DFT results

Compound  Functional  Remark  ΔV_T [V]  Thickness increase [angstrom]  Relative energy per cation (crystalline oxide = 0) [eV]
amorphous SiO2/HfO2 with an oxide layer of 75% Ca and 25% La  r2SCAN  a learned potential made the glass  -0.811  2.26  -0.595